Computed values

TiSiO₄ (P2/c) / TASK (remark: doubtful) / electron effective mass: 1.93 electron masses
ordered SrS₀.₂₅Se₀.₇₅ (P4/mmm) / r²SCAN / bulk modulus: 46 GPa
In₂Au₂Y (I4/mmm) / GGA-PBEsol (remark: without LO-TO splitting) / highest zone-center phonon: 174 cm⁻¹
Zn2AlBiO6 (R3), -2% biaxial strain in the (11-20) plane / r²SCAN (remark: without LO-TO splitting) / highest zone-center phonon: 654 cm⁻¹
Zn₂BeS₃ (Imm2) / DFT-LDA / volume: 16.8 Å³ per atom
Al₃AgAs₂Te₂ (P4̄m2), -1.6% equibiaxial strain in (100) / PBEsol+D3(BJ) / volume: 25.0 Å³ per atom
In₂Au₄La (I4/mmm) / r²SCAN / density: 12.96 g/cm³ / mean distance to the nearest neighbour: 2.862 Å / lattice constant a: 7.190 Å / lattice constant c: 5.731 Å / mean distance from the Au site to its 9 nearest neighbours: 2.972 Å
Al₂GaP₃ (P3m1), uniaxially strained by +1% along [0001] / GGA-PBEsol / mean transverse strain: -0.204 %
Cu₄MgP₂ (P4₂/mnm) / HSE / formation energy: -0.29 eV per atom
MgRuO4 (Pnc2) / r²SCAN / theoretical band gap: 0.00 eV
Ti₂S (P3̄m1) / PET-OMAD-S (machine-learned potential) / elastic constant C44: 75.66 GPa / Poisson's ratio (Hill average): 0.272 / longitudinal speed of sound in a polycrystal: 6.815 km/s / transverse speed of sound in a polycrystal: 3.814 km/s / elastic Debye temperature: 506.2 K
In₃Sc₂AlN₆ (P3m1) / r²SCAN+rVV10 / volume: 11.4 Å³ per atom
Zn2Ga2O5 (R3m) / AM05 / hole mass (harmonic mean over directions): 1.220 m_e
CuIr₂Ba (R3m) / HSE / lowest optical phonon at the zone centre (negative if imaginary): 49.49 cm⁻¹
PtMn₃N (P4̄m2) / r²SCAN / elastic constant C33: 253.5 GPa / elastic constant C44: 87.87 GPa / largest spin moment on one atom: 3.459 μB / Poisson's ratio (Hill average): 0.261 / longitudinal speed of sound in a polycrystal: 4.901 km/s / transverse speed of sound in a polycrystal: 2.786 km/s
Cu₂GeO₂ (C2/c) / HISS / theoretical smallest direct gap: 3.448 eV / hole mass (harmonic mean over directions): 1.027 m_e